| formula | space group | system | measured | functional | result |
|---|---|---|---|---|---|
| triclinic V₂Mo₁₃ intermetallic | P1̄ | (011̄)-oriented surface | - | r2SCAN | work function 4.0 eV |
| MgMnO₃ ilmenite | - | neutral O monovacancy, O-rich | - | r2SCAN | formation energy 3.8 eV |
| orthorhombic Cd₃GaO₄ (cadmium gallium oxide) | Pmn2₁ | - | - | HSE06 | volume 15 Å³/atom |
| rhombohedral boron subphosphide | R3̄m | - | formation enthalpy -129.7 kJ/mol, or -0.19204 eV/atom (298 K, from white phosphorus; uncertainty up to 25 kcal/mol; assumed Debye temperature used, vapour equilibrium) | r2SCAN+rVV10 | formation energy -0.3 eV/atom |